| Compound | Symmetry | System | Method | Remark | Result |
|---|---|---|---|---|---|
| langasite-type Ba$_{3}$Ga$_{3}$Si$_{2}$NbO$_{14}$ | - | hydrogen dopant on an oxygen site (site 1 of 3), 7.14% H | PBEsol+SOC | - | calculated HOMO-LUMO gap 0.000 eV |
| TiSn$_{2}$PtS$_{8}$ | P-3m1 | antimony dopant on a sulfur site (site 2 of 4), 1 in 24 | HSE06+D3(BJ) | - | calculated HOMO-LUMO gap 0.000 eV |
| Rb2PdH6 | Fm-3m | Ba substituting for Rb, 1 in 8 | DSH | - | calculated HOMO-LUMO gap 0.000 eV |
| Pb$_{2}$CdTe$_{3}$ | Immm | - | HSE06 | - | calculated HOMO-LUMO gap 0.175 eV |
| PdSe$_{2}$ | Pa-3 | lead dopant on a palladium site, 12.5% Pb | HSE06 | - | calculated HOMO-LUMO gap 0.000 eV |
| wurtsalt ZnZrN$_{2}$ | P3m1 | silicon dopant on a nitrogen site (6-fold site), 1 in 18 | GW (G₀W₀@HSE06) | - | calculated HOMO-LUMO gap 0.936 eV |
| alpha-As2Te3 | C2/m | Bi substituting for Te (site 1 of 3), 5.56% Bi | HSE06+D3(BJ) | - | calculated HOMO-LUMO gap 0.000 eV |
| Cd$_{2}$HgSeTe$_{2}$ | P3m1 | antimony dopant on a selenium site (site 1 of 2), 1 in 6 | PBEsol | - | calculated HOMO-LUMO gap 0.000 eV |
| Sc$_{2}$GaAl$_{2}$N$_{5}$ | R-3m | carbon dopant on a nitrogen site (next to 3 Ga and 3 Sc), 20% C | r²SCAN | - | calculated HOMO-LUMO gap 0.000 eV |
| Ga8As3Sb5 | Amm2 | Te substituting for Sb (site 3 of 4), 1 in 10 | optB86b-vdW | - | calculated HOMO-LUMO gap 0.000 eV |
| W$_{3}$MoS$_{6}$Te$_{2}$ | P3m1 | - | r²SCAN+rVV10 | - | calculated HOMO-LUMO gap 0.000 eV |
| SnTeS$_{4}$ | Pmn2$_{1}$ | bismuth dopant on a tellurium site, 1 in 4 | rVV10 | - | calculated HOMO-LUMO gap 0.000 eV |
| Sn$_{4}$PtS$_{2}$Se$_{8}$ | P3m1 | neutral tin-on-sulfur antisite (next to 3 Pt), 45-atom cell | r²SCAN | - | calculated HOMO-LUMO gap 0.000 eV |
| Cu3Nb2O8 | P-1 | Ta substituting for Cu (site 1 of 2), 1 in 6 | HSE06 | not the ground state | calculated HOMO-LUMO gap 0.669 eV; total magnetization of the cell 2 μ_B; maximum local spin moment 0.732 μ_B |
| LaTaO4 | Cmc21 | C substituting for O (site 1 of 4), 12.5% C | LDA | - | calculated HOMO-LUMO gap 0.084 eV |
| Pb$_{3}$SnSe$_{4}$ | P-1 | neutral tin-on-selenium antisite (next to 5 Pb and 1 Sn), 32-atom cell | HSE06 | - | calculated HOMO-LUMO gap 0.000 eV |
| In$_{6}$GaNAs$_{6}$ | Cm | neutral vacant arsenic site (site 3 of 6), 42-atom cell | HSE06 | - | calculated HOMO-LUMO gap 0.000 eV |
| Y$_{6}$ZnGeN$_{8}$ | P-42m | neutral germanium interstitial, 32-atom cell | LC-ωPBE | - | calculated HOMO-LUMO gap 5.402 eV |
| Ga6P3AsSb2 | P3m1 | neutral Sb vacancy (site 2 of 2), 36-atom cell | LDA | - | calculated HOMO-LUMO gap 0.000 eV |
| InGaZnO4 | R3m | V substituting for In, 1 in 4 | HSE06 | - | calculated HOMO-LUMO gap 1.895 eV; total magnetization of the cell 2 μ_B; maximum local spin moment 1.892 μ_B |
| B4 MgSe | - | carbon dopant on a selenium site, 1 in 24 | HSE06 | - | calculated HOMO-LUMO gap 1.653 eV; total magnetization of the cell 2 μ_B |
| tetragonal SrHfO$_{3}$ | - | cadmium dopant on a strontium site, 1 in 8 | HSE06 | doubtful: the cell's symmetry or starting geometry may have kept it from a lower structure | calculated HOMO-LUMO gap 5.091 eV |
| Hg$_{8}$SeTe$_{7}$ | P-42m | gallium dopant on a mercury site (next to 1 Se and 3 Te), 12.5% Ga | HSE06 | - | calculated HOMO-LUMO gap 0.000 eV |
| NaSrVF$_{6}$ | P312 | neutral hydrogen interstitial, 27-atom cell | PBE0 | - | calculated HOMO-LUMO gap 1.527 eV; total magnetization of the cell 7 μ_B; maximum local spin moment 2.347 μ_B |
| W$_{3}$MoS$_{4}$Se$_{2}$Te$_{2}$ | P3m1 | neutral selenium-on-sulfur antisite (site 3 of 4), 48-atom cell | HSE06+D3(BJ) | - | calculated HOMO-LUMO gap 0.000 eV |
| Zn$_{4}$Se$_{3}$Te | Amm2 | bismuth dopant on a tellurium site, 1 in 4 | r²SCAN | - | calculated HOMO-LUMO gap 0.000 eV |
| double perovskite Sr2AlTaO6 | Fm-3m | Pb substituting for Ta, 1 in 4 | DD-RSH-CAM | doubtful: the run may have ended in a false, metastable or unconverged electronic or spin state | calculated HOMO-LUMO gap 0.000 eV; maximum local spin moment 0.083 μ_B |
| alpha2-Ti$_{3}$Al | - | niobium dopant on an aluminum site, 1 in 6 | HSE06 | - | calculated HOMO-LUMO gap 0.000 eV |
| ZrPdSi | Pnma | tin dopant on a palladium site, 1 in 8 | HSE06 | - | calculated HOMO-LUMO gap 0.000 eV |
| In$_{3}$Ga$_{4}$P$_{3}$As$_{4}$ | R3m | neutral indium-on-gallium antisite (site 4 of 4), 42-atom cell | vdW-DF3-opt1 | - | calculated HOMO-LUMO gap 0.000 eV |
| CuBa2TeO6 | I4/mmm, #139 | Nb_Te, 1 of 4 replaced | HSE06 | - | calculated HOMO-LUMO gap 0.000 eV; total magnetization of the cell 5 μ_B; maximum local spin moment 0.896 μ_B |
| In$_{4}$Al$_{3}$Sb$_{7}$ | Cm | neutral vacant aluminum site (site 3 of 3), 42-atom cell | r²SCAN+rVV10 | - | calculated HOMO-LUMO gap 0.000 eV |